Computed values

1. reaction 3 WOF4(g) + 1/2 chd(g) → W(s) + 2 WF6(g) + 3 CO(g) + 2 H2(g), chd: 1,3-cyclohexadiene: CCSD(T) with measured sublimation enthalpies enthalpy of reaction at 298 K 4.39 eV
2. reaction Ni(Me-amd)2(g) + 7 CH3CH(CH3)OH(g) → Ni(s) + 7 CH3C(CH3)O(g) + 2 N2(g) + 8 CH4(g), Me-amd: N,N'-dimethylacetamidinate: ωB97M(2) with measured sublimation enthalpies (remark: the same calculation in ωB97M-V missed its lab check) enthalpy of reaction at 298 K -2.97 eV
3. reaction ScCp2Cl(g) + 2 SiH4(g) → ScSi(s) + 2 CpH(g) + SiH3Cl(g) + 3/2 H2(g): ωB97M(2) with measured sublimation enthalpies and rev-vdW-DF2's formation energy of the solid (remark: the same calculation in ωB97M-V missed its lab check) enthalpy of reaction at 298 K 1.84 eV
4. reaction 1/2 [Cu(iPr-amd)]2(g) + 1/2 AlH3(N(CH3)3)(g) → Cu(s) + 1/2 AlH2(iPr-amd)(g) + 1/2 HiPr-amd(g) + 1/2 N(CH3)3(g), HiPr-amd: N,N'-diisopropylacetamidine, iPr-amd: N,N'-diisopropylacetamidinate: ωB97M(2) with measured sublimation enthalpies (remark: the same calculation in ωB97M-V missed its lab check) enthalpy of reaction at 298 K -0.46 eV
5. reaction Ru(C2H5)Cp(CO)2(g) + 5/2 HCHO(g) → Ru(s) + 7/2 C2H2(g) + 9/2 CO(g) + 4 H2(g): ωB97M-V with measured sublimation enthalpies (remark: this method missed its lab check) enthalpy of reaction at 298 K 8.20 eV
6. reaction of MoO₂F₂ gas with 3 CH₃OH gas to form solid molybdenum, 3 HCHO(g), 2 H₂O(g) and 2 HF(g): ωB97M(2) with measured sublimation enthalpies (remark: the same calculation in ωB97M-V missed its lab check) enthalpy of reaction at 298 K 2.63 eV
7. reaction 2 Ni(CH2CHCH2)Cp(g) + 101/14 Al(CH3)3(g) → Ni2Al3(s) + 2 Al(CH3)2Cp(g) + 31/14 AlCp(g) + 11/14 H2(g) + 88/7 CH4(g): ωB97M-V with measured sublimation enthalpies and rev-vdW-DF2's formation energy of the solid (remark: this method missed its lab check) enthalpy of reaction at 298 K -8.51 eV
8. reaction Rh(hfac)(CO)2(g) + 3 O3(g) + 9/2 H2(g) → Rh(s) + CF3CHO(g) + CO2(g) + 3 CO(g) + 3 O2(g) + CH4(g) + H2O(g) + 3 HF(g), hfac: hexafluoroacetylacetonate: ωB97M(2) with measured sublimation enthalpies (remark: the same calculation in ωB97M-V missed its lab check) enthalpy of reaction at 298 K -13.17 eV